DFT results

## NH4VO2(SO4)·3H2O in P21
r2SCAN+rVV10 results
electron effective mass me* at 2° from a: 2.1 mₑ
electron effective mass along b: 19 mₑ

## Na2Hg2PoO6 in C2/m
r²SCAN results
electron effective mass along an axis tilted 5 degrees from [10−1]: 0.62 mₑ
electron effective mass along b: 0.91 mₑ
electron effective mass along an axis tilted 4 degrees from [101]: 1.3 mₑ

## Li2LaYSe4 in P2/m
r²SCAN results
electron effective mass at 9° from the c axis: 0.46 mₑ
electron effective mass along b: 0.55 mₑ
mn* at 9° to the bc-plane normal: 0.64 mₑ

## MgCdPdO4 in Imma
r²SCAN results
me*[100]: 0.59 mₑ
c-axis electron effective mass: 0.67 mₑ
electron effective mass along b: 0.72 mₑ

## Ga6(BO3)5F3 in P63/m
r²SCAN results
me* (∥ ab): 0.48 mₑ
c-axis electron effective mass: 0.44 mₑ

## YBiO4 in I41/a
r²SCAN results
me* (∥ ab): 0.39 mₑ
c-axis electron effective mass: 0.45 mₑ

## C2H12B2N2 in P21/c
r2SCAN+rVV10 results
effective electron mass at 16° to the ab-plane normal: 1.1 mₑ
electron effective mass me* at 16° from a: 1.7 mₑ
electron effective mass along b: 2.8 mₑ

## Ca(H2SO4)2(HSO4)2 in P-1
r2SCAN+rVV10 results
conduction-band effective mass 17° off the ac-plane normal: 0.55 mₑ
effective electron mass m*e (⊥ to that direction): 0.58 mₑ

## Cs2CaAt2Cl2 in I4/mmm
r2SCAN+rVV10 results
me* (∥ ab): 0.32 mₑ
c-axis electron effective mass: 0.29 mₑ

## NiFe2V3(PO4)6 in P1
r2SCAN+U results
electron effective mass at 16° from the c axis: 28 mₑ
mn* at 12° to the bc-plane normal: 33 mₑ
conduction-band effective mass 16° off the ac-plane normal: 39 mₑ

## Ba2MoN3 in P-1
r²SCAN results
electron effective mass along an axis tilted 16 degrees from [011]: 0.71 mₑ
electron effective mass along an axis tilted 25 degrees from [11−1]: 0.77 mₑ
electron effective mass along an axis tilted 13 degrees from [1−11]: 0.86 mₑ

## Ca2Ta2O7 in P21
r²SCAN results
me*[100]: 0.71 mₑ
electron effective mass along b: 2.1 mₑ
electron effective mass perpendicular to the ab plane: 13 mₑ

## Ac3O4At in P4/mmm
r²SCAN results
me* (∥ ab): 0.22 mₑ
c-axis electron effective mass: 0.95 mₑ

## CsLaHgS3 in Cmcm
r2SCAN+rVV10 results
me*[100]: 0.32 mₑ
c-axis electron effective mass: 0.33 mₑ
electron effective mass along b: 0.60 mₑ

## NaHgAuS2 in Pccm
r2SCAN+rVV10 results
c-axis electron effective mass: 0.36 mₑ
electron effective mass along b: 0.38 mₑ
me*[100]: 1.1 mₑ

## Ag3CuO2 in R-3m
r²SCAN results
me* (∥ ab): 1.1 mₑ
c-axis electron effective mass: 0.95 mₑ